Simulation summary

Crystal & Space group & Method & Heat of formation [eV per atom] \\
\hline
hexagonal BaMo$_{6}$Te$_{3}$S$_{3}$ & P$\bar{6}$ & r2SCAN+rVV10 & -0.76 \\
monoclinic NaZnPO$_{4}$ & P2$_{1}$/c & r2SCAN+rVV10 & -2.30 \\
monoclinic CaMgF$_{4}$ & C2/c & r2SCAN meta-GGA & -4.00 \\
double perovskite Ba$_{2}$LuTaO$_{6}$ & - & HSE06 hybrid DFT & -3.29 \\